Calculated properties

Q: What does r²SCAN+rVV10 give for Ba2YGaTe5 [Cmc21]?
A: The net magnetic moment μ is 0.00 μB per atom.